DFT results

compound; symmetry; system; functional; remark; formation energy [eV]
BaSrSi; Pnma; neutral Sr vacancy, 24-atom cell, from the pure elements; r2SCAN+D3(BJ)-ATM; -; 2.52
Sc4Pd2CuIn; R-3m, No. 166; neutral In-on-Pd antisite, 32-atom cell, μi = μi(pure element); optB88-vdW; doubtful: it includes the strain energy of another functional's geometry; 1.19
MgRhCu2; P4/mmm, No. 123; neutral interstitial H, 32-atom cell, μi = μi(pure element); PET-MAD-S 1.6 (machine-learned potential); -; -0.28
Sc5CuS8; F-43m, No. 216; neutral Sc-site vacancy (4-fold site), 28-atom cell, μi = μi(pure element); BEEF-vdW; doubtful: it includes the strain energy of another functional's geometry; 6.72
LiAcSbH; P3m1, No. 156; neutral interstitial Ac, 32-atom cell, μi = μi(pure element); BEEF-vdW; -; 6.39
Mg3Pt2PdGa3; P31m, No. 157; neutral Pt-site vacancy, 27-atom cell, μi = μi(pure element); OFR2; doubtful: it includes the strain energy of another functional's geometry; 2.14
Ti2Ni2Ga; P4/mbm, No. 127; neutral Ti-on-Ga antisite, 30-atom cell, μi = μi(pure element); r2SCAN; doubtful; 1.24
SrCu2SnSb2; P-3m1; neutral Cu vacancy, 24-atom cell, from the pure elements; BEEF-vdW; doubtful: it includes the strain energy of another functional's geometry; 0.01
Pt9In2Bi; P4/mmm, No. 123; neutral Pt-site vacancy (site 2 of 4), 24-atom cell, μi = μi(pure element); PBEsol; -; 0.97
Cs2LiCoC6N6; Fm-3m, No. 225; neutral N-on-C antisite, 32-atom cell, μi = μi(pure element); PBEsol; -; 0.21
MoCoPt14; P4/mmm, No. 123; neutral Pt-site vacancy (site 3 of 5), 32-atom cell, μi = μi(pure element); r2SCAN+rVV10; doubtful: it includes the strain energy of another functional's geometry; 1.99
Ga2AlBAs4; Cm, No. 8; neutral interstitial Cu, 48-atom cell, μi = μi(pure element); HSE06; doubtful: it includes the strain energy of another functional's geometry; 1.92
CaNi3Al2; P6/mmm, No. 191; neutral Ca-site vacancy, 36-atom cell, μi = μi(pure element); BEEF-vdW; doubtful: it includes the strain energy of another functional's geometry; 2.15
SnGe2Si2; Imm2, No. 44; neutral Sn-site vacancy (site 2 of 2), 30-atom cell, μi = μi(pure element); r2SCAN; -; 2.83
ScGeSbSe4; R3m, No. 160; neutral Se-site vacancy (next to 3 Sc), 28-atom cell, μi = μi(pure element); rev-vdW-DF2; -; 3.81
La2YSc; Cm, No. 8; neutral La-site vacancy (site 2 of 2), 36-atom cell, μi = μi(pure element); HSE06; doubtful: it includes the strain energy of another functional's geometry; 1.09
Sr3Al2Hf3O12; R3, No. 146; neutral interstitial O, 40-atom cell, μi = μi(pure element); MS-PBEl; doubtful: it includes the strain energy of another functional's geometry; 0.14
La2Zn7Ga; P-4m2, No. 115; neutral La-site vacancy, 30-atom cell, μi = μi(pure element); SevenNet-0 (machine-learned potential); -; 2.94
Mg2TiRh4In; P4/mmm, No. 123; neutral Ti-site vacancy, 32-atom cell, μi = μi(pure element); PET-MAD-S 1.6 (machine-learned potential); -; 4.34
MgTi2Rh3; P4/mmm, No. 123; neutral Rh-on-Ti antisite, 24-atom cell, μi = μi(pure element); r2SCAN; -; 1.51
La2RhSi3; P6/mmm, No. 191; neutral Si-on-Rh antisite, 24-atom cell, μi = μi(pure element); PBEsol; -; 1.16
Sr2Ag2ZrS5; C2/m, No. 12; neutral Zr-on-Sr antisite, 30-atom cell, μi = μi(pure element); r2SCAN; -; 2.42
CsKCd2Sb2; P-3m1, No. 164; neutral Sb-on-Cd antisite, 24-atom cell, μi = μi(pure element); HSE06; doubtful: it includes the strain energy of another functional's geometry; 1.22
Pt5S3Se6Te; P3m1, No. 156; neutral Se-on-S antisite (site 3 of 3), 45-atom cell, μi = μi(pure element); rVV10; -; 0.11